crystal, system, method, result
"Ag adatom on free-standing 1H-MoS2 monolayer with a MoS_3 vacancy cut from the upper face, one Mo removed with three of its S neighbours", where it lands from below, r²SCAN+rVV10, Ag Bader charge 0.26 e; Hirshfeld spin moment of Ag 0.03 μ_B; total spin magnetic moment 1 μ_B; minimum Ag–S distance 2.63 Å; minimum Ag–Mo distance 2.79 Å
clean (0001) facet of Ru, "1,3-dimethylimidazol-2-ylidene adsorbed, 1.01 nm² cell", r²SCAN+rVV10, change in the cell's dipole moment on adsorption (positive if its positive end points outward) 0.85 e Å; work function change upon adsorption -1.55 eV; ΔE_ZPE of adsorption -0.02 eV; molar entropy of adsorption (harmonic) at 250 °C and 1 bar -219 J/(mol K)